Task: estimate the PBEsol+DMFT result for Sr2CuP2O8 (space group C2/m) (remark: not the ground state).
Answer: largest lasting moment of a d shell in the paramagnet 0.857 μB and largest instantaneous moment of a d shell 0.937 μB

Q: What does PBEsol+DMFT give for a W-for-Mo substitution (WMo) in MoCo4Pt (space group F-43m) (1 in 4)?
A: The largest lasting moment of a d shell in the paramagnet is 0.475 μB and the largest instantaneous moment of a d shell is 1.794 μB.

Q: What does PBEsol+DMFT give for a (100)-oriented film of FeIr2Rh (about 8 Å thick ({110} on the underlying tetragonal axes))?
A: The largest lasting moment of a d shell in the paramagnet is 2.597 μB and the largest instantaneous moment of a d shell is 2.823 μB.

Q: What does PBEsol+DMFT give for Mn2Ga2Si (space group P-3m1)?
A: The largest lasting moment of a d shell in the paramagnet is 1.701 μB, the largest instantaneous moment of a d shell is 2.489 μB and the mass enhancement of the quasiparticles is 3.730.

Q: What does PBEsol+DMFT give for an In-for-Mn substitution (InMn) (next to 4 Br and 2 S) in MnBiS2Br (space group C2/m) (1 in 6) (remark: not the ground state)?
A: The largest lasting moment of a d shell in the paramagnet is 4.842 μB and the largest instantaneous moment of a d shell is 4.858 μB.

Task: estimate the PBEsol+DMFT result for a neutral Cr-on-Ti antisite (site 1 of 2) in AgCrTiS4 (space group P2) (28-atom cell).
Answer: largest lasting moment of a d shell in the paramagnet 3.028 μB and largest instantaneous moment of a d shell 3.270 μB

Task: estimate the PBEsol+DMFT result for MnCuSn2S6 (space group Pm).
Answer: largest lasting moment of a d shell in the paramagnet 4.185 μB and largest instantaneous moment of a d shell 4.272 μB

Q: What does PBEsol+DMFT give for the neutral Ni vacancy (VNi) (12-fold site) in ZrNi5As (space group P4/mmm) (28-atom cell)?
A: The largest lasting moment of a d shell in the paramagnet is 0.051 μB and the largest instantaneous moment of a d shell is 1.030 μB.

Q: What does PBEsol+DMFT give for a Cu-for-Pt substitution (CuPt) in CrPt2Au (space group P4/mmm) (1 in 16)?
A: The largest lasting moment of a d shell in the paramagnet is 3.811 μB and the largest instantaneous moment of a d shell is 3.989 μB.

Task: estimate the PBEsol+DMFT result for the (110) surface of Fe3GaAl2 (space group P4/mmm) (8.1 Å film).
Answer: largest lasting moment of a d shell in the paramagnet 1.731 μB, largest instantaneous moment of a d shell 2.236 μB and mass enhancement of the quasiparticles 3.206

Q: What does PBEsol+DMFT give for a (0001)-oriented film of MgFe6Ge4 (about 13 Å thick (on the ordered crystal's own axes), with Pb for the outermost Ge)?
A: The largest lasting moment of a d shell in the paramagnet is 1.612 μB, the largest instantaneous moment of a d shell is 2.244 μB and the mass enhancement of the quasiparticles is 3.324.

Task: estimate the PBEsol+DMFT result for YNiP (space group P6_3/mmc).
Answer: largest lasting moment of a d shell in the paramagnet 0.039 μB and largest instantaneous moment of a d shell 0.981 μB